1. ZnGaAlAs2Se in #156, (11-20) slab: r2SCAN surface energy 0.66 J/m2
2. GaVO4 in #152, (10-11) slab: r2SCAN surface energy 0.83 J/m2
3. BeZnP2 in Pca21, (012) surface: r2SCAN (remark: may be polar) surface energy 0.82 J/m2
4. Cu2GeSb2S6 in I-42m, (001) surface: r2SCAN+rVV10 surface energy 0.43 J/m2
5. HgGaAsPo in #156, (11-20) slab: r2SCAN surface energy 0.07 J/m2
6. La3Mg6Sb7O28 in #2, (01-1) slab: r2SCAN (remark: perhaps lowered by a distortion) surface energy 1.35 J/m2
7. full-Heusler Co2FeGa, (111) slab: r2SCAN surface energy 2.56 J/m2
8. MnCr2VTe6 in #162, (10-10) slab: r2SCAN surface energy 0.56 J/m2
9. MgZnSe2 in #156, (10-11) slab: r2SCAN surface energy 0.51 J/m2
10. Y3BO3N2 in Pmmm, (010) surface: r2SCAN surface energy 0.80 J/m2
11. FeSi2 in #62, (201) slab, spin polarization neglected: r2SCAN surface energy 1.85 J/m2
12. ScZn2 in #194, (10-10) slab: r2SCAN surface energy 1.37 J/m2